| Crystal | Symmetry | Functional | Result |
|---|---|---|---|
| Ta4Mo3Pt | Pmmm | r2SCAN meta-GGA | bare Drude plasma energy 4.71 eV; lowest plasmon frequency 14.99 eV; localised surface plasmon Q factor (−ε_1/ε_2) for 633 nm light 0.05; solar absorptance of an opaque sample 37 %; T_vis of a 10 nm film 13 %; bandwidth of hyperbolic dispersion 0.00 eV |
| orthorhombic Sc2Zn3Sn3 | Pmmm, orthorhombic | r2SCAN meta-GGA | bare Drude plasma energy 5.44 eV; lowest of the three principal unscreened plasma energies 5.30 eV; lowest plasmon frequency 13.98 eV; localised surface plasmon Q factor (−ε_1/ε_2) for 633 nm light 0.31; solar absorptance of an opaque sample 32 %; T_vis of a 10 nm film 16 % |
| orthorhombic Hf4Zn3Al | Pmm2, orthorhombic | r2SCAN meta-GGA | bare Drude plasma energy 4.32 eV; lowest of the three principal unscreened plasma energies 2.73 eV; lowest plasmon frequency 16.49 eV; solar absorptance of an opaque sample 46 %; T_vis of a 10 nm film 37 %; bandwidth of hyperbolic dispersion 0.00 eV |
| orthorhombic Ti3WMo2B4 | Amm2, orthorhombic | r2SCAN meta-GGA | bare Drude plasma energy 3.91 eV; lowest of the three principal unscreened plasma energies 3.04 eV; lowest plasmon frequency 22.87 eV; solar absorptance of an opaque sample 44 %; T_vis of a 10 nm film 18 %; bandwidth of hyperbolic dispersion 0.00 eV |
| rhombohedral SrCa2Pd2Pt7 | R-3m, rhombohedral | r2SCAN meta-GGA | bare Drude plasma energy 3.68 eV; lowest of the three principal unscreened plasma energies 1.86 eV; localised surface plasmon Q factor (−ε_1/ε_2) for 633 nm light 0.38; solar absorptance of an opaque sample 35 %; T_vis of a 10 nm film 22 %; bandwidth of hyperbolic dispersion 0.00 eV |
| Mg2In3Sn2 | P-1 | r2SCAN meta-GGA | bare Drude plasma energy 7.25 eV; lowest of the three principal unscreened plasma energies 6.75 eV; lowest plasmon frequency 11.95 eV; localised surface plasmon Q factor (−ε_1/ε_2) for 633 nm light 1.5; solar absorptance of an opaque sample 14 %; T_vis of a 10 nm film 12 % |
| YMgCu10 | Pmmm | r2SCAN meta-GGA | bare Drude plasma energy 5.64 eV; lowest of the three principal unscreened plasma energies 4.66 eV; lowest plasmon frequency 8.34 eV; localised surface plasmon Q factor (−ε_1/ε_2) for 633 nm light 0.99; solar absorptance of an opaque sample 25 %; T_vis of a 10 nm film 35 % |
| rhombohedral Mg12Ga6Sn | R-3, rhombohedral | r2SCAN meta-GGA | bare Drude plasma energy 5.07 eV; lowest plasmon frequency 12.64 eV; localised surface plasmon Q factor (−ε_1/ε_2) for 633 nm light 1.3; solar absorptance of an opaque sample 17 %; T_vis of a 10 nm film 13 %; bandwidth of hyperbolic dispersion 0.00 eV |
| hexagonal Ba4Rh2AgZn | P-6m2, hexagonal | r2SCAN+rVV10 | bare Drude plasma energy 2.24 eV; lowest of the three principal unscreened plasma energies 2.18 eV; lowest plasmon frequency 4.74 eV; width Δ(ħω) of the transparency band above the plasmon 0.00 eV; solar absorptance of an opaque sample 51 %; T_vis of a 10 nm film 33 % |
| orthorhombic In3Se | Imma, orthorhombic | r2SCAN+rVV10 | bare Drude plasma energy 4.82 eV; lowest of the three principal unscreened plasma energies 4.56 eV; lowest plasmon frequency 12.59 eV; localised surface plasmon Q factor (−ε_1/ε_2) for 633 nm light 0.15; solar absorptance of an opaque sample 37 %; T_vis of a 10 nm film 21 % |
| orthorhombic Y3Al3Ge2 | Cmcm, orthorhombic | r2SCAN meta-GGA | bare Drude plasma energy 2.99 eV; lowest of the three principal unscreened plasma energies 2.88 eV; lowest plasmon frequency 14.69 eV; solar absorptance of an opaque sample 47 %; T_vis of a 10 nm film 23 %; bandwidth of hyperbolic dispersion 0.00 eV |
| trigonal HfZrC | P3m1, trigonal | r2SCAN meta-GGA | bare Drude plasma energy 3.68 eV; lowest of the three principal unscreened plasma energies 2.54 eV; lowest plasmon frequency 7.02 eV; solar absorptance of an opaque sample 53 %; T_vis of a 10 nm film 45 %; bandwidth of hyperbolic dispersion 0.00 eV |